Computed values

Q: What does r²SCAN+U give for ZnNiGeO4 in Imma?
A: The cell volume per atom is 10.2 Å3/atom.

Q: What does r²SCAN+rVV10 give for Sr3LaScN4 in P-1?
A: The cell volume per atom is 19.2 Å3/atom.